Y2Rh4ZnGa3 (#115); DFT (r2SCAN); modulus of rigidity 26.8 GPa; Young's modulus 75.4 GPa; transverse contraction ratio 0.41; theoretical density 8.13 g/cm^3; bulk modulus under hydrostatic loading 134 GPa; A^U 0.41
W10Si3B3 (#42); DFT (r2SCAN) (remark: metallic, and in good metals electrons carry most of the heat); Pugh's ratio B/G 2.21; longitudinal sound velocity 5.62 km/s; shear wave velocity 2.99 km/s; average acoustic velocity 3.34 km/s; Debye temperature 421 K; κph,min 1.2 W/(m K)
TiV2Se4S2 (P3m1); r²SCAN+rVV10; density of states at the Fermi level 0.14 per eV per atom
Zr2CSb (P63/mmc); DFT (r2SCAN); C11 186 GPa; C12 127 GPa; C13 106 GPa; C33 243 GPa; C44 107 GPa
SrCrF5 (#15); r²SCAN+U; C46 -12.7 GPa
TaMn2Pt8 (C2/m); DFT (r2SCAN); ρλ product along the least favorable axis 36.0 ×10⁻¹⁶ Ω m²
Sr2Pd4AlGe3 (#115); DFT (r2SCAN); ratio of absorption cross-section to particle volume for a small sphere suspended in water at wavelengths of 400 to 700 nm 36 μm²/μm³; ratio of absorption cross-section to particle volume for a small sphere suspended in water at wavelengths of 700 to 1350 nm 5.3 μm²/μm³
Ba2Cu2Cd2S5 (#12); DFT (r2SCAN); Ba-site Vzz 3.05 ×10²¹ V/m²; electric field gradient asymmetry η at the barium nucleus 0.64; size of the Ba NMR quadrupolar coupling CQ 17.4 MHz; highest nuclear quadrupole resonance frequency of barium 9.28 MHz; Cu-site Vzz 10.7 ×10²¹ V/m²; electric field gradient asymmetry η at the copper nucleus 0.05
FeCo4Ge (#12); DFT (r2SCAN); site-projected magnetic moment of Fe 3.02 μ_B
Li3Cd2AuO6 (#12); DFT (r2SCAN); V/N 11.1 Å3/atom
Sr2RhAl (#160); r²SCAN+rVV10 (remark: metallic, and in good metals electrons carry most of the heat); electronic thermal conductivity at 300 K from the Wiedemann–Franz law (r2SCAN) 36 W/(m K); Pugh's ratio B/G 3.16; longitudinal sound velocity 3.27 km/s; shear wave velocity 1.54 km/s; average acoustic velocity 1.74 km/s; Debye temperature 161 K; κph,min 0.35 W/(m K)
AgAu4In (#65); DFT (r2SCAN); density of states at the Fermi level with spin-orbit coupling 0.30 per eV per atom
C4H2KN3O (P21/c); r²SCAN+rVV10; K-site Vzz 1.19 ×10²¹ V/m²; electric field gradient asymmetry η at the potassium nucleus 0.63; size of the K NMR quadrupolar coupling CQ 1.73 MHz; highest nuclear quadrupole resonance frequency of potassium 0.921 MHz; O-site Vzz -12.8 ×10²¹ V/m²; electric field gradient asymmetry η at the oxygen nucleus 0.83
Am6MoO12 (R-3); DFT (r2SCAN); Mo-site Vzz 6.01 ×10²¹ V/m²; electric field gradient asymmetry η at the molybdenum nucleus 0.00; size of the Mo NMR quadrupolar coupling CQ 3.20 MHz; highest nuclear quadrupole resonance frequency of molybdenum 0.960 MHz
Pt3AgZn2 (P4/mmm); DFT (r2SCAN); modulus of rigidity 59.0 GPa; Young's modulus 160 GPa; transverse contraction ratio 0.36; theoretical density 15.4 g/cm^3; bulk modulus under hydrostatic loading 184 GPa; A^U 1.0
LaBi4Fe5O15 (#1); r²SCAN+U; effective DOS Nv (T = 300 K) 3.7e+20 cm⁻³; VB1–VB2 splitting in the spin channel of the VBM 0.01 eV; energy distance to the opposite-spin VBM 0.03 eV
RbSe2IO8 (C2/m); r²SCAN shifted to the HSE06 gap; direct absorption edge (α = 1 μm⁻¹) 3.78 eV; calculated energy difference ΔE (absorption onset minus band gap) 0.20 eV; direct absorption edge (α = 10 μm⁻¹) 4.39 eV; direct optical absorption coefficient α at λ = 589 nm 0.00 per μm; ideal solar cell efficiency for a 0.5 μm thick absorber with direct absorption only 0.3 %
KMnFeCl6 (#149); r²SCAN+U+rVV10; effective DOS Nv (T = 300 K) 5e+20 cm⁻³; VB1–VB2 splitting in the spin channel of the VBM 0.00 eV; energy distance to the opposite-spin VBM 0.92 eV
Mg6PtIn2 (#189); DFT (r2SCAN); Drude plasma energy ħΩ_p 5.44 eV; root-mean-square Fermi velocity 8.23 ×10⁵ m/s; ρλ 14.8 ×10⁻¹⁶ Ω m²; ωp,min 5.34 eV; max. plasma freq. 5.64 eV; resistivity × MFP along the best axis 14.7 ×10⁻¹⁶ Ω m²
Cs2Li2NpSe4 (#12); r²SCAN+rVV10; VBM-referenced center of mass of the occupied Se 4p partial DOS -1.39 eV
MnN2Br2 (#12); r²SCAN+rVV10; shortest N–N bond length 1.09 Å; closest Mn–Br contact distance 2.68 Å
RbCuFe(PO4)2 (#14); hybrid DFT (HSE06); calculated Eg 3.84 eV
CoZrSbO6 (#102); r²SCAN+U; density of states effective mass for electrons 18 m_e; Nc at 300 K 1.9e+21 cm⁻³; splitting between the lowest CB and the next like-spin CB 0.00 eV; mh* 1.9 m_e; valence band DOS mass 1.8 m_e; effective DOS Nv (T = 300 K) 6.3e+19 cm⁻³
CsBiMgBr6 (#149); hybrid DFT (HSE06); calculated Eg (direct) 4.45 eV; calculated band gap including spin-orbit coupling 3.22 eV; calculated direct gap Eg,dir with spin-orbit coupling included 3.23 eV